Crystal	Symmetry	Case	Functional	Remark	Surface energy σ [J/m2]	measured
WAs	I41md	(110) surface, 7.1 Å film	LDA	-	1.70	-
PtTe(10-10) surface	P6_3/mmc, no. 194	7.3 Å film	GGA-PBE	doubtful: it includes the strain energy of another functional's geometry	0.28	-
Mg2AsI(11-20) surface	P3m1, no. 156	6.2 Å film	GGA-PBEsol	-	0.59	-
CuAu3	Pm-3m	(111) surface, 4.6 Å film	EAM (force field)	-	1.28	-
3C-aluminium nitride(110) surface	-	9.3 Å film	WC	doubtful: it includes the strain energy of another functional's geometry	2.47	-
Al3In(0001) surface	P6_3/mmc, no. 194	7.7 Å film	AM05	doubtful: it includes the strain energy of another functional's geometry	0.61	-
SnSiO4	I41/amd	(110) surface, 9.3 Å film	GGA-PBE	-	0.95	-
PbCaB4C4(100) surface	I422, no. 97	5.4 Å film	MACE-MPA-0 (machine-learned potential)	-	2.15	-
PdTiSi2(010) surface	Pmc2_1, no. 26	14.3 Å film	GGA-PBE	doubtful: it includes the strain energy of another functional's geometry	1.29	-
Sn (elemental tin)	Fm-3m, no. 225	(111)-oriented surface, 10.9 Å film	GGA-PBEsol	-	0.39	Sn (phase not stated): mean surface energy 0.685 J/m² (at high temperature, zero creep)
MoWTa(100) surface	Fmm2, no. 42	4.8 Å film	GGA-PBE	doubtful: it includes the strain energy of another functional's geometry	3.51	-
VTiO4(010) surface	Cmmm, no. 65	9.8 Å film	MACE-MPA-0 (machine-learned potential)	-	0.42	-
NbTa3(010) surface	Cmmm, no. 65	7.1 Å film	PET-OMAD-S (machine-learned potential)	-	2.40	-
tellurium-I(0001) surface	-	5.9 Å film	GGA-PBE	-	0.17	-
HfTiO4 (hafnium titanate)	Pmn2_1, no. 31	(100)-oriented surface, 3.9 Å film	GGA-PBE	doubtful: it includes the strain energy of another functional's geometry	0.48	-
Nb2TiN3(010) surface	Cmcm, no. 63	15.3 Å film	PET-OMat-S (machine-learned potential)	-	1.77	-
Ag3Pd(100) surface	I4/mmm, no. 139	6.2 Å film	GGA-PBE	-	0.99	-
Al4InP2As3(11-20) surface	R3m, no. 160	4.0 Å film	PET-MAD-S 1.6 (machine-learned potential)	-	0.64	-
YSc2N3	Cmcm	(001) surface, 4.7 Å film	MACE-MPA-0 (machine-learned potential)	-	0.92	-
Al3CuLa(100) surface	I4mm, no. 107	10.6 Å film	GGA-PBEsol	-	1.43	-
NbTa2C3(100) surface	C2/m, no. 12	13.3 Å film	PET-OMAD-S (machine-learned potential)	-	1.57	-
Hg2MgS3(11-20) surface	P3m1, no. 156	8.2 Å film	r²SCAN	-	0.35	-
IrRuO4(100) surface	P-42_1m, no. 113	8.9 Å film	MACE-MPA-0 (machine-learned potential)	-	1.61	-
Cs2SiF6 (cesium silicofluoride)	Fm-3m, no. 225	(110)-oriented surface, 6.3 Å film	LDA	doubtful: it includes the strain energy of another functional's geometry	0.24	-
AlGa4As5(100) surface	Imm2, no. 44	4.0 Å film	r²SCAN	-	0.60	-
FeCo(11-20) surface	P-6m2, no. 187	5.0 Å film	PET-OMat-S (machine-learned potential)	not the ground state	2.33	-
ZnMg5O6(100) surface	C2/m, no. 12	12.7 Å film	GGA-PBEsol	-	1.00	-
α-gallium sesquioxide(0001) surface	R-3c, no. 167	4.5 Å film	SevenNet-0 (machine-learned potential)	-	0.91	-
Mg3P2	P-3m1	(11-20) surface, 12.4 Å film	GGA-PBEsol	-	0.95	-
ZnCd2Te3(100) surface	I-4m2, no. 119	6.9 Å film	GGA-PBE	-	0.23	-
face-centered cubic elemental ruthenium(001) surface	-	5.6 Å film	r²SCAN	doubtful: it includes the strain energy of another functional's geometry	3.26	-
vanadium(IV) oxide(R)	-	(100)-oriented surface, 6.8 Å film	GGA-PBEsol	-	0.77	-